First-principles data

AlN (aluminum nitride), ruthenium atom occupying an aluminum lattice site, charge +2, spin 1/2, about Cs symmetry, nucleus: N with 3 Al at 1.95 to 1.96 Å and 1 Ru at 1.96 Å, 1.96 Å from the atom with the most spin / r2SCAN on HSE06 geometries / ¹⁴N NQCC 2.52 MHz / N↑ − N↓ in the atom's Voronoi cell 0.059 electrons